Calculated properties

According to r2SCAN, Ca₄Bi₂O₉ (P6₃/m) has a shear modulus of 34 GPa and a Young's modulus of 90 GPa.
According to r2SCAN+rVV10, rock-salt MgO(100) deposited on tetragonal AgLaOS(001), coincidence cell 3 has a shortest distance across of 2.32 Å.